{"formula": "Si(111):F (one F atop each top-layer Si atom) at an added F coverage of 1.7 per nm²", "case": "1.15 nm² cell", "xc": "r²SCAN+rVV10", "remark": "a rebuilt layer, which a real surface needn't reach", "mean QTAIM (Bader) atomic charge of added F bonded to 1 Si [e]": -0.88, "average F–Si distance for added F with 1 bonded Si neighbours [Å]": 1.599}
{"formula": "substrate-free ZrO2 film 6 cation layers thick, cut parallel to the (101) plane of the tetragonal P42/nmc crystal", "case": "indexed on a 3.6 × 3.6 × 5.2 Å cell, with 2 H2O taken up on each face, doped with 2 Y for Zr and 1 O vacancy per 45 Å² cell, dopants in the outermost cation layer", "xc": "one-shot HSE06 on r²SCAN+rVV10 orbitals and geometries", "remark": "the same calculation in r2SCAN+rVV10 missed its lab check", "yttrium segregation energy with respect to the slab center (negative values favor segregation) [eV per Y]": -0.575}
{"formula": "reaction 9/4 MoSi2(s) + Mo(PF3)6(g) → 11/4 MoP2(s) + 1/2 MoP(s) + 9/2 SiF4(g)", "xc": "RPBE//rev-vdW-DF2", "remark": "this method missed its lab check, putting depositions too far uphill", "Δ_rG at 200 °C, p_i = 1 bar for every gas [eV]": -16.05, "Δ_rG at 300 °C, p_i = 1 bar for every gas [eV]": -16.52, "Δ_rG at 400 °C, p_i = 1 bar for every gas [eV]": -16.99}
{"formula": "α-Ga2O3 (R-3c) doped with Mo on 6.25% of the Ga sites (2.6×10²¹ cm⁻³)", "case": "periodic array of neutral dopants, at the undoped r2SCAN lattice, site symmetry 3", "xc": "r²SCAN", "remark": "not checked against measurements", "mean nearest-neighbour distance of molybdenum [Å]": 2.084, "shortest distance from Mo to an atom in its first coordination shell [Å]": 2.059, "longest bond distance from Mo to its first coordination shell [Å]": 2.109, "Mo off-center displacement [Å]": 0.05, "M_tot per dopant [μB]": 3, "mean nearest-neighbour distance at the substitution site in the pristine host [Å]": 1.999}
{"formula": "B3 aluminum arsenide", "case": "Si–C defect pair (Si_Al–C_As), charge 0, C3v symmetry, local vibrational mode: the 3rd highest of 5 found about its light atoms, mostly of atoms other than the defect's Si and C, 2-fold degenerate, in a phonon gap", "xc": "r²SCAN", "remark": "its lab check passed, but had no case like this; further local modes may be missing", "harmonic vibrational wavenumber [cm^-1]": 292, "harmonic frequency calculated in the 64-atom host supercell with one k-point [cm^-1]": 288, "harmonic vibrational frequency with silicon-30 substituted for the defect's silicon-28 atom [cm^-1]": 291}
{"formula": "SF6 on hydroxylated bixbyite Y2O3(111) with 3.1 bridging OH per nm²", "case": "coverage 0.52 per nm², intact", "xc": "RPBE-D3//r²SCAN+rVV10", "remark": "not checked against measurements; at best metastable, as a reacted form is lower in r2SCAN+rVV10", "electronic adsorption energy ΔE_ads, exothermic negative [eV]": -0.27}
{"formula": "Ru(0001) with hcp-site O at one-quarter-monolayer coverage in a (2×2) arrangement", "case": "band of the C-H stretch of CH2 bonded to C and Ru (the lower in wavenumber of 2 such; one mode per cell) at the reacting site after the step Pt(MeCp)Me3 → C9H15Pt* + H* (Pt(MeCp)Me3 dissociates at a C-H bond of the ring's methyl), 1.0 nm² cell", "xc": "PBEsol", "remark": "such values missed their lab check in r2SCAN+rVV10; the product may have lower forms", "ω_harm [cm^-1]": 2868}
{"formula": "alpha-alumina", "case": "H substitutional on O, charge -2, 1 unpaired electron, H relaxed off the site, like an interstitial beside a vacancy, no free-carrier scattering, 1e20 defects/cm³, averaged over directions", "xc": "r²SCAN + T-matrix and Boltzmann transport", "remark": "this method missed its lab check on dopants that give free carriers; the defect's scattering is probably a little low; leaves out scattering by the defect's spin or reorientation", "phonon thermal conductivity at 300 K with mean free paths limited to 20 nm by boundary scattering [W/mK]": 10.1, "phonon thermal conductivity at 300 K with mean free paths limited to 100 nm by boundary scattering [W/mK]": 14.9, "phonon thermal conductivity at 300 K with mean free paths limited to 1000 nm by boundary scattering [W/mK]": 20.8}
{"formula": "amorphous In-Ga oxide (In:Ga = 2:1)", "case": "O atom (bonded to 2 In and 1 Ga at 1.80 to 2.23 Å), defect-free, quenched sample 4", "xc": "r²SCAN with semicore states", "remark": "such values missed their lab check; a learned potential made the glass", "¹⁷O NMR quadrupolar coupling parameter C_Q [MHz]": -5.05}
{"formula": "HfSiO4", "sg": "I41/amd", "case": "Al on Si's site next to N on O's site, charge +3, spin 1/2, about C1 symmetry", "xc": "HSE06", "net spin magnetization summed over all Al sites [electrons]": 0.00, "net spin magnetization summed over all Hf sites [electrons]": 0.03, "net spin magnetization summed over all N sites [electrons]": 0.71, "net spin magnetization summed over all O sites [electrons]": 0.27, "net spin magnetization summed over all Si sites [electrons]": 0.00}
{"formula": "amorphous InGaZnO4 generated with a cooling rate of 3 K/ps", "case": "O atom (bonded to 1 In and 2 Ga; 2.95 Å from the defect) at an O vacancy holding one H (charge +1; as H on metal; the missing O was bonded to 1 In, 1 Ga and 1 Zn; nearest metals Ga at 1.9 Å, Zn at 1.9 Å, In at 2.2 Å, Ga at 3.5 Å and Ga at 3.5 Å)", "xc": "r²SCAN", "remark": "such values missed their lab check; a learned potential made the glass", "¹⁷O NMR quadrupolar coupling parameter C_Q [MHz]": 5.66, "EFG tensor asymmetry": 0.59}
{"formula": "α-gallium oxide", "sg": "R-3c, #167", "case": "interstitial Au, in the growth that favours it most, with chemical potentials relative to the elements of 0 eV for Au", "xc": "r²SCAN with HSE06 band edges", "remark": "a lower state may be missing; an unsure finite-size correction; the guest may have taken a host atom's site; not checked against measurements", "defect formation energy of the +5 charge state for E_F at the valence band edge [eV]": -2.87, "defect formation energy of the +4 charge state for E_F at the valence band edge [eV]": -1.75, "defect formation energy of the +3 charge state for E_F at the valence band edge [eV]": -0.09, "formation energy (E_F = E_g/2) [eV]": 6.87}
{"formula": "product complex of the gas-phase ligand exchange Ir(acac)(cod) + BCl3 → Ir(cod)Cl + BCl2OC(CH3)(CHC(CH3)(O))", "case": "singlet; acac: acetylacetonate, cod: 1,5-cyclooctadiene", "xc": "r²SCAN-D4//ωB97X-D3(BJ)", "remark": "not checked against measurements", "relative enthalpy at 298 K (vs. separated reactants) [kJ mol⁻¹]": -131.8}
{"formula": "α-gallium nitride", "case": "Mn–F defect pair (Mn_Ga–F_N), charge -1, spin 5/2, about C1 symmetry, nucleus: F with 2 Ga at 1.88 to 2.13 Å and 1 Mn at 2.09 Å, part of the defect, 2.09 Å from the atom with the most spin", "xc": "PBEsol on HSE06 geometries", "remark": "in a test radical the isotropic part was over 25% off the all-electron value", "¹⁹F isotropic hyperfine interaction A_iso [MHz]": 91.7, "axial component b of the fluorine-19 hyperfine interaction (A∥ = a_iso + 2b) [MHz]": 9.42}
{"formula": "gaseous TaH3(CH3O)Cp", "xc": "ωB97X-D3(BJ)", "dipole moment [D]": 3.37}
{"formula": "interstitial O atom at the Al3Sc(111) / N-terminated wz-AlN(000-1) coincidence heterointerface", "case": "most stable site, one solute atom per 1.16 nm², matched at 4:13 surface cells, rotated by 13.9°, AlN strained by 3.2% and 3.2%", "xc": "r²SCAN", "remark": "an idealized interface, with no sites tried inside the AlN", "shortest O–Al interatomic distance involving the solute [Å]": 1.84, "shortest O–Sc interatomic distance involving the solute [Å]": 2.12, "Bader partial charge of the O impurity atom [e]": -1.70, "Voronoi volume of the O solute [Å³]": 11.7}
{"formula": "interstitial Ga near the a-HfO2/a-InGaZn4O7 interface", "case": "0.1 Å into the amorphous HfO2 from interface 2, bonded to 5 O at charge +3, bonded to 5 O at charge +1", "xc": "r²SCAN", "remark": "one site in one model; a metastable level in HSE06; the same calculation in HSE06 missed its lab check", "ε(+2/+1) − E_VBM, a-InGaZn4O7 [eV]": 1.29}
{"formula": "a regular C-C bond with added 2 H near the interface of SiO2 on the polar faces of 4H-SiC (model 4)", "case": "1.1 Å into the 4H-SiC from interface 1, the Si face, (0001), of 4H-SiC against SiO2", "xc": "r²SCAN", "remark": "one site in one model; a metastable level in HSE06; the same calculation in HSE06 missed its lab check", "-1/-2 CTL referenced to the 4H-SiC VBM [eV]": 2.21}
{"formula": "an O vacancy with added 2 H near the interface of HfO2/SiO2 on Si(001)", "case": "0.1 Å into the amorphous SiO2 from interface 1, the upper (001) face of Si against SiO2", "xc": "HSE06", "remark": "one site in one model; not checked against measurements", "defect passivation energy with chemical potentials set by H2 molecules (Fermi energy at Si midgap, negative if exothermic) [eV]": -0.09}
{"formula": "barium fluoride", "sg": "Fm-3m, #225", "case": "cleavage fracture on (211) planes, fluorite-type structure, cut between atomic planes 1.26 Å apart, with Ba and F outermost on both sides", "xc": "r²SCAN+rVV10 on r²SCAN geometries", "remark": "not checked against measurements; the clean faces are a reconstruction, which may need heat to form", "relaxed cleavage energy (sum over both faces, 1×1 cell) [J/m²]": 1.278}
{"formula": "H-terminated AlN(0001)", "case": "reaction GaCl(g) + H* → GaHCl* (insertion in a surface bond) at a surface Al atom, H on three top atoms in four, 1.00 nm² cell", "xc": "rev-vdW-DF2//r²SCAN+rVV10", "remark": "not checked against measurements; other bonds change too", "E_rxn (product vs. separated reactants) [eV]": -2.00}
{"formula": "wurtzite-phase Al0.75Y0.25N (0001) layer between two grounded Hf (0001) contacts", "case": "8 cation planes thick, ordered alloy with zigzag chains of the rarer cation, hcp Hf strained to fit the film, single domain", "xc": "LDA on r²SCAN+rVV10 geometries", "remark": "the same calculation in r2SCAN+rVV10 missed its lab check; the electrode is strained by up to 5.0%; an interface reacted; a band edge may be pinned at the Fermi level; includes any change in the interface's bonding", "n-type Schottky barrier for P away from the electrode relative to P toward it [eV]": -0.55}
{"formula": "SiMe4 adsorbed on 4H-SiC(0001), with one H on each top Si atom", "case": "coverage 1.02 per nm², intact", "xc": "r²SCAN+rVV10", "remark": "not checked against measurements", "electronic adsorption energy ΔE_ads, exothermic negative [eV]": -0.26}
{"formula": "cubic cadmium telluride", "case": "interstitial Ru", "xc": "r²SCAN+rVV10", "remark": "the spin is unsure; a lower state may be missing", "unpaired electron count at charge +1": 3, "unpaired electron count at charge 0": 2, "μ_Ru in the PAW sphere at defect charge state q = +1 [μB]": 2.30, "μ_Ru in the PAW sphere at defect charge state q = 0 [μB]": 1.59}